GLLB-SC run on wurtzite GaN, +2% biaxial strain in the (0001) plane finished: harmonic average of the effective mass of holes over crystal directions = 0.418 m_0 [lab value: unstrained GaN (P63mc): hole mass 0.6 m_e (300 K)]